When triclinic Mg-Ag-Al compound MgAgAl3 (P-1) is calculated with r²SCAN, the imaginary part of the interband dielectric function at 3 eV is 10 and the imaginary part of the interband dielectric function at 5 eV is 2.0.
We ran r²SCAN+rVV10 on tetragonal In2BiAs (indium bismuth arsenide) (I-42d) and found that its imaginary part of the interband dielectric function at 3 eV is 11 and its imaginary part of the interband dielectric function at 5 eV is 9.4.
We ran r²SCAN on Ba2Zn3Al2 (C2/m) and found that its imaginary part of the interband dielectric function at 3 eV is 11 and its imaginary part of the interband dielectric function at 5 eV is 4.1.
When orthorhombic UPtGe (uranium platinum germanide) (Imm2) is calculated with r²SCAN, the imaginary part of the interband dielectric function at 3 eV is 15 and the imaginary part of the interband dielectric function at 5 eV is 11.
We ran r²SCAN on tetragonal YCoNiSi2 (yttrium cobalt nickel silicide) (I-4m2) and found that its imaginary part of the interband dielectric function at 0.5 eV is 28, its imaginary part of the interband dielectric function at 0.75 eV is 31, its imaginary part of the interband dielectric function at 1 eV is 22, its imaginary part of the interband dielectric function at 1.25 eV is 16, its imaginary part of the interband dielectric function at 1.5 eV is 16 and its imaginary part of the interband dielectric function at 2 eV is 11.
We ran r²SCAN+rVV10 on orthorhombic silver indium disulfide (Pmn21) and found that its imaginary part of the interband dielectric function at 3 eV is 3.2 and its imaginary part of the interband dielectric function at 5 eV is 6.0.
We ran r²SCAN on orthorhombic Mg-Ni-Zn compound Mg2NiZn2 (Ibam) and found that its imaginary part of the interband dielectric function at 3 eV is 13 and its imaginary part of the interband dielectric function at 5 eV is 2.8.
When MgPd2In (P4/mmm) is calculated with r²SCAN, the imaginary part of the interband dielectric function at 3 eV is 5.7 and the imaginary part of the interband dielectric function at 5 eV is 5.7.
We ran r²SCAN on Ca2Ag6Al3 (R-3c) and found that its imaginary part of the interband dielectric function at 0.5 eV is 69, its imaginary part of the interband dielectric function at 0.75 eV is 58, its imaginary part of the interband dielectric function at 1 eV is 54, its imaginary part of the interband dielectric function at 1.25 eV is 40, its imaginary part of the interband dielectric function at 1.5 eV is 27 and its imaginary part of the interband dielectric function at 2 eV is 16.
We ran r²SCAN on orthorhombic Sr-Mg-Zn compound SrMg7Zn5 (Imm2) and found that its imaginary part of the interband dielectric function at 3 eV is 7.4 and its imaginary part of the interband dielectric function at 5 eV is 1.8.
We ran r²SCAN on δ-elemental chromium and found that its imaginary part of the interband dielectric function at 0.5 eV is 121, its imaginary part of the interband dielectric function at 0.75 eV is 113, its imaginary part of the interband dielectric function at 1 eV is 81, its imaginary part of the interband dielectric function at 1.25 eV is 64, its imaginary part of the interband dielectric function at 1.5 eV is 51 and its imaginary part of the interband dielectric function at 2 eV is 41.
When CePt4P2 (Pnma) is calculated with r²SCAN, the imaginary part of the interband dielectric function at 0.5 eV is 52, the imaginary part of the interband dielectric function at 0.75 eV is 31, the imaginary part of the interband dielectric function at 1 eV is 26, the imaginary part of the interband dielectric function at 1.25 eV is 24, the imaginary part of the interband dielectric function at 1.5 eV is 21 and the imaginary part of the interband dielectric function at 2 eV is 19.
We ran r²SCAN on Ag2Au8Si (Imm2) and found that its imaginary part of the interband dielectric function at 0.5 eV is 132, its imaginary part of the interband dielectric function at 0.75 eV is 90, its imaginary part of the interband dielectric function at 1 eV is 59, its imaginary part of the interband dielectric function at 1.25 eV is 38, its imaginary part of the interband dielectric function at 1.5 eV is 25 and its imaginary part of the interband dielectric function at 2 eV is 11.
When hexagonal Eu1 H1 P1 Zn1 (P63mc) is calculated with r²SCAN, the imaginary part of the interband dielectric function at 3 eV is 7.3 and the imaginary part of the interband dielectric function at 5 eV is 12.
When tetragonal Sc2HfInC (scandium hafnium indium carbide) (P4/mmm) is calculated with r²SCAN, the imaginary part of the interband dielectric function at 3 eV is 24 and the imaginary part of the interband dielectric function at 5 eV is 8.2.
We ran r²SCAN on tetragonal Sr-Au-Ga-Al compound Sr2Au3Ga4Al (P-4m2) and found that its imaginary part of the interband dielectric function at 0.5 eV is 78, its imaginary part of the interband dielectric function at 0.75 eV is 41, its imaginary part of the interband dielectric function at 1 eV is 26, its imaginary part of the interband dielectric function at 1.25 eV is 20, its imaginary part of the interband dielectric function at 1.5 eV is 17 and its imaginary part of the interband dielectric function at 2 eV is 18.
We ran r²SCAN on monoclinic In2TiTa2S6 (indium titanium tantalum sulfide) (C2/m) and found that its imaginary part of the interband dielectric function at 3 eV is 6.8 and its imaginary part of the interband dielectric function at 5 eV is 8.3.
When SrAg2Ga3 (Cmcm) is calculated with r²SCAN, the imaginary part of the interband dielectric function at 0.5 eV is 29, the imaginary part of the interband dielectric function at 0.75 eV is 30, the imaginary part of the interband dielectric function at 1 eV is 35, the imaginary part of the interband dielectric function at 1.25 eV is 53, the imaginary part of the interband dielectric function at 1.5 eV is 38 and the imaginary part of the interband dielectric function at 2 eV is 30.
When tetragonal Ta5Ge3 (tantalum germanide) (I4/mcm) is calculated with r²SCAN, the imaginary part of the interband dielectric function at 3 eV is 17 and the imaginary part of the interband dielectric function at 5 eV is 12.
We ran r²SCAN+rVV10 on CuNb4Se8 (C2/m) and found that its imaginary part of the interband dielectric function at 0.5 eV is 23, its imaginary part of the interband dielectric function at 0.75 eV is 9.5, its imaginary part of the interband dielectric function at 1 eV is 4.2, its imaginary part of the interband dielectric function at 1.25 eV is 2.1, its imaginary part of the interband dielectric function at 1.5 eV is 2.0 and its imaginary part of the interband dielectric function at 2 eV is 5.4.
When orthorhombic Sr-Mg-Ag compound Sr2MgAg3 (Fmmm) is calculated with r²SCAN, the imaginary part of the interband dielectric function at 3 eV is 3.2 and the imaginary part of the interband dielectric function at 5 eV is 2.8.
We ran r²SCAN on PdGeAs4 (P21/c) and found that its imaginary part of the interband dielectric function at 3 eV is 21 and its imaginary part of the interband dielectric function at 5 eV is 8.3.
When rhombohedral YbHfP2 (ytterbium hafnium phosphide) (R-3m) is calculated with r²SCAN, the imaginary part of the interband dielectric function at 0.5 eV is 31, the imaginary part of the interband dielectric function at 0.75 eV is 45, the imaginary part of the interband dielectric function at 1 eV is 23, the imaginary part of the interband dielectric function at 1.25 eV is 14, the imaginary part of the interband dielectric function at 1.5 eV is 9.5 and the imaginary part of the interband dielectric function at 2 eV is 11.
We ran r²SCAN on Ta6MoMn5 (Cmmm) and found that its imaginary part of the interband dielectric function at 3 eV is 28 and its imaginary part of the interband dielectric function at 5 eV is 17.
When cubic La-Pd-Ag compound La4Pd12Ag (Im-3m) is calculated with r²SCAN, the imaginary part of the interband dielectric function at 0.5 eV is 17, the imaginary part of the interband dielectric function at 0.75 eV is 12, the imaginary part of the interband dielectric function at 1 eV is 12, the imaginary part of the interband dielectric function at 1.25 eV is 14, the imaginary part of the interband dielectric function at 1.5 eV is 21 and the imaginary part of the interband dielectric function at 2 eV is 19.
We ran r²SCAN on Ag2Zn2Sn (P4/mbm) and found that its imaginary part of the interband dielectric function at 0.5 eV is 89, its imaginary part of the interband dielectric function at 0.75 eV is 57, its imaginary part of the interband dielectric function at 1 eV is 51, its imaginary part of the interband dielectric function at 1.25 eV is 58, its imaginary part of the interband dielectric function at 1.5 eV is 44 and its imaginary part of the interband dielectric function at 2 eV is 19.
When TaTe2 (R-3m) is calculated with r²SCAN+rVV10, the imaginary part of the interband dielectric function at 3 eV is 6.0 and the imaginary part of the interband dielectric function at 5 eV is 11.
When cubic N1 O1 Sn2 Y6 (Fm-3m) is calculated with r²SCAN, the imaginary part of the interband dielectric function at 3 eV is 13 and the imaginary part of the interband dielectric function at 5 eV is 7.6.
We ran r²SCAN on MgRu2P2 (I4/mmm) and found that its imaginary part of the interband dielectric function at 3 eV is 12 and its imaginary part of the interband dielectric function at 5 eV is 11.
We ran r²SCAN on tetragonal Sr-Au-Sn-Bi compound Sr2Au4Sn3Bi (P-4m2) and found that its imaginary part of the interband dielectric function at 0.5 eV is 83, its imaginary part of the interband dielectric function at 0.75 eV is 54, its imaginary part of the interband dielectric function at 1 eV is 26, its imaginary part of the interband dielectric function at 1.25 eV is 20, its imaginary part of the interband dielectric function at 1.5 eV is 17 and its imaginary part of the interband dielectric function at 2 eV is 14.
We ran r²SCAN on Rh2TaSi (I4/mmm) and found that its imaginary part of the interband dielectric function at 0.5 eV is 23, its imaginary part of the interband dielectric function at 0.75 eV is 26, its imaginary part of the interband dielectric function at 1 eV is 32, its imaginary part of the interband dielectric function at 1.25 eV is 26, its imaginary part of the interband dielectric function at 1.5 eV is 26 and its imaginary part of the interband dielectric function at 2 eV is 22.
When rhombohedral Sc-Pd-Ga compound Sc2Pd6Ga (R-3m) is calculated with r²SCAN, the imaginary part of the interband dielectric function at 0.5 eV is 34, the imaginary part of the interband dielectric function at 0.75 eV is 28, the imaginary part of the interband dielectric function at 1 eV is 19, the imaginary part of the interband dielectric function at 1.25 eV is 23, the imaginary part of the interband dielectric function at 1.5 eV is 26 and the imaginary part of the interband dielectric function at 2 eV is 27.